Simulation summary

With HSE06 ΔSCF on r2SCAN geometries, we obtain for C_O–N_O in α-quartz SiO₂ (charge +1, atom: Si with 3 O at 1.60 to 1.62 Å and 1 N at 1.89 Å, 1.9 Å from the defect) (remark: such values missed their lab check; the frozen core may make Si's shifts 10 to 20% too large) a change in silicon 2p binding energy from its perfect-crystal value of 1.37 eV.